Crystal, Theory, Remark, Lowest-direction migration energy relative to bulk [eV], "Migration barrier in the easiest direction minus the bulk's, plus the segregation energy [eV]"
diffusion of the pair of substitutional Cu and a vacancy on Ta sites along the (0001) twin boundary in WC-type TaN, r²SCAN, not checked against measurements; not relaxed in its magnetic state, 0.03, -1.33